Simulation summary

According to r²SCAN+rVV10, rhombohedral C4 Cl3 Co1 O4 Si1 (space group R3, no. 146) has a volume of 18.4 Å³ per atom.

According to PBEsol, hexagonal Y-Pt-Pb compound YPt<sub>2</sub>Pb (space group P6<sub>3</sub>/mmc, no. 194) has a volume of 20.5 Å³ per atom.

At the r²SCAN0 level, orthorhombic Ga4 N3 P1 (space group Amm2, no. 38) shows a volume of 13.2 Å³ per atom.

According to r2SCAN, orthorhombic Ti-W-Al compound TiW<sub>2</sub>Al<sub>6</sub> (space group C222, no. 21) (at p = 3 GPa) has a volume of 15.3 Å³ per atom.

According to PBEsol, orthorhombic Zr-Ti-Hg compound Zr<sub>2</sub>Ti<sub>2</sub>Hg (space group Cmmm, no. 65) has a volume of 19.4 Å³ per atom.

At the PBEsol level, trigonal Al1 As1 In1 P1 (space group P3m1, no. 156) (ε_[1-100] = +3%, uniaxial) shows a volume of 24.4 Å³ per atom.

At the PBEsol level, hexagonal As1 Ga1 H1 Rb1 (space group P6<sub>3</sub>mc, no. 186) shows a volume of 22.8 Å³ per atom.

According to r2SCAN, orthorhombic Fe-Pt-Pd-Ni compound Fe<sub>2</sub>PtPd<sub>3</sub>Ni<sub>2</sub> (space group Pmmm, no. 47) has a volume of 13.4 Å³ per atom.

At the PBEsol level, Ba4Zr3Se10 (space group I4/mmm) shows a volume of 29.0 Å³ per atom.

At the EAM (force field) level, Ta3W3Ti2 (space group Immm) shows a volume of 17.1 Å³ per atom.

According to HSE06, orthorhombic cobalt rhodium arsenide CoRhAs<sub>2</sub> (space group Pmc2<sub>1</sub>, no. 26) has a volume of 14.1 Å³ per atom.

At the PET-MAD-S 1.6+D3(BJ) (machine-learned potential) level, Cu4Cd2HfSnS8 (space group Amm2) (-0.8% uniaxial strain along [100]) shows a volume of 20.7 Å³ per atom.

According to PBEsol, tetragonal Ni-Pd compound Ni<sub>5</sub>Pd (space group P4/mmm, no. 123) (nonmagnetic calculation) has a volume of 11.1 Å³ per atom.

According to r2SCAN, rhombohedral Al2 Ga3 P1 Sb4 (space group R3m, no. 160) (ε_[11-20] = -1.2%, uniaxial) has a volume of 27.2 Å³ per atom.

According to r2SCAN, trigonal Ru-Al-Co compound RuAl<sub>3</sub>Co<sub>2</sub> (space group P3m1, no. 156) has a volume of 13.6 Å³ per atom.

According to r2SCAN, monoclinic scandium rhodium cobalt silicide ScRhCoSi<sub>2</sub> (space group C2, no. 5) has a volume of 14.5 Å³ per atom.